TbNiAl4 (space group Cmcm)
functional: DFT-r2SCAN
interband ε2 (3 eV): 18
interband ε2 (5 eV): 8.3